Computed values

formula & space group & system & functional & remark & result \\
\hline
HfZrO$_4$ & P$\bar{1}$, triclinic & point defect W$_{\mathrm{Zr}}$, an ordered alloy & r²SCAN with HSE06 band edges & such peaks were too low in GaN & emission peak energy for radiative hole capture in charge state +1 1.99 eV \\
InAl$_7$N$_8$ & Cm, monoclinic & point defect Ni$_{\mathrm{Al}}$, an ordered alloy, on the 2a site with 4 N neighbours at a mean 1.91 Å & r²SCAN with HSE06 band edges & such peaks were too low in GaN; this method missed its lab check on levels & emission peak energy for radiative hole capture in charge state -1 1.82 eV \\
2H-MoSe$_2$ & - & point defect Na$_{\mathrm{Mo}}$ & r²SCAN+rVV10 with HSE06 band edges & such peaks were too low in GaN & emission peak energy for radiative hole capture in charge state -2 0.89 eV \\
GaSb & - & point defect W$_{\mathrm{Ga}}$ & r²SCAN+rVV10 with HSE06 band edges & an unsure finite-size correction; such peaks were too low in GaN & emission peak energy for radiative hole capture in charge state 0 0.32 eV \\
orthorhombic PbZrO$_3$ & - & point defect Cd$_{\mathrm{Pb}}$, on the 4h site with 8 O neighbours at a mean 2.73 Å & r²SCAN with HSE06 band edges & may be too deep; such peaks were too low in GaN & emission peak energy for radiative hole capture in charge state -2 1.83 eV \\
MgO & - & point defect As$_{\mathrm{Mg}}$ & r²SCAN with HSE06 band edges & an unsure finite-size correction; such peaks were too low in GaN & luminescence band maximum for radiative capture of an electron by the defect with charge +3 1.70 eV \\
beta-Ga2O3 & C2/m & interstitial N & r²SCAN with HSE06 band edges & a lower state may be missing; such peaks were too low in GaN & emission peak energy for radiative hole capture in charge state 0 1.01 eV \\
polar orthorhombic ZrO$_2$ & - & point defect Ti$_{\mathrm{Zr}}$ & r²SCAN with HSE06 band edges & such peaks were too low in GaN; this method missed its lab check on levels & emission peak energy for radiative hole capture in charge state -1 3.12 eV \\
2H-WSe$_2$ & - & point defect Hf$_{\mathrm{W}}$ & r²SCAN+rVV10 with HSE06 band edges & such peaks were too low in GaN & emission peak energy for radiative hole capture in charge state -2 0.76 eV \\
tetragonal PbTiO3 & P4mm & Cu on Ti's site & r²SCAN with HSE06 band edges & such peaks were too low in GaN; this method missed its lab check on levels & emission peak energy for radiative hole capture in charge state -3 1.24 eV \\
cuprite Cu$_2$O & - & point defect Sb$_{\mathrm{Cu}}$ & r²SCAN with HSE06 band edges & such peaks were too low in GaN & emission peak energy for radiative hole capture in charge state 0 0.98 eV \\
monoclinic HfO$_2$ & P2$_1$/c, monoclinic & point defect Co$_{\mathrm{Hf}}$ & r²SCAN with HSE06 band edges & such peaks were too low in GaN; this method missed its lab check on levels & luminescence band maximum for radiative capture of an electron by the defect with charge -1 2.44 eV \\
ScAl$_7$N$_8$ & Cm, monoclinic & point defect Si$_{\mathrm{Sc}}$, an ordered alloy & r²SCAN with HSE06 band edges + a polaron self-interaction correction & such peaks were too low in GaN; this method missed its lab check on levels & emission peak energy for radiative hole capture in charge state 0 4.28 eV \\
rhombohedral YOF & - & point defect P$_{\mathrm{i}}$ & r²SCAN with HSE06 band edges & a lower state may be missing; such peaks were too low in GaN & luminescence band maximum for radiative capture of an electron by the defect with charge +2 2.30 eV \\
rutile MgF2 & P42/mnm & interstitial P & r²SCAN with HSE06 band edges & a lower state may be missing; an unsure finite-size correction; such peaks were too low in GaN & luminescence band maximum for radiative capture of an electron by the defect with charge +2 2.48 eV \\
Al7BN8 & Cm & Sn on B's site, an ordered alloy & r²SCAN with HSE06 band edges & such peaks were too low in GaN; this method missed its lab check on levels & emission peak energy for radiative hole capture in charge state -1 2.10 eV \\
c-BN & - & point defect O$_{\mathrm{i}}$ & r²SCAN with HSE06 band edges & a lower state may be missing; such peaks were too low in GaN & luminescence band maximum for radiative capture of an electron by the defect with charge +1 3.60 eV \\
cubic In$_2$O$_3$ & - & point defect Pd$_{\mathrm{In}}$, on the 8a site with 6 O neighbours at a mean 2.18 Å & r²SCAN with HSE06 band edges + a polaron self-interaction correction & such peaks were too low in GaN & emission peak energy for radiative hole capture in charge state 0 1.12 eV \\
GaP & - & point defect H$_{\mathrm{P}}$ & r²SCAN with HSE06 band edges & such peaks were too low in GaN & luminescence band maximum for radiative capture of an electron by the defect with charge +2 1.06 eV \\
cubic Sc2O3 & Ia-3 & W on Sc's site, on the 8a site with 6 O neighbours at a mean 2.12 Å & r²SCAN with HSE06 band edges & such peaks were too low in GaN & luminescence band maximum for radiative capture of an electron by the defect with charge +3 2.06 eV \\
anatase TiO$_2$ & - & point defect Ag$_{\mathrm{Ti}}$ & r²SCAN with HSE06 band edges & such peaks were too low in GaN & emission peak energy for radiative hole capture in charge state -2 1.19 eV \\
rutile GeO2 & P42/mnm & C on Ge's site & r²SCAN with HSE06 band edges + a polaron self-interaction correction & such peaks were too low in GaN & luminescence band maximum for radiative capture of an electron by the defect with charge +1 1.60 eV \\
α-quartz SiO2 & P3221 & Sn on Si's site & r²SCAN with HSE06 band edges & a charge may not be stable; such peaks were too low in GaN & emission peak energy for radiative hole capture in charge state -1 4.12 eV \\
rhombohedral LiNbO$_3$ & R3c, rhombohedral & point defect Zn$_{\mathrm{i}}$ & r²SCAN with HSE06 band edges + a polaron self-interaction correction & a lower state may be missing; the guest may have taken a host atom's site; such peaks were too low in GaN & emission peak energy for radiative hole capture in charge state +1 3.83 eV \\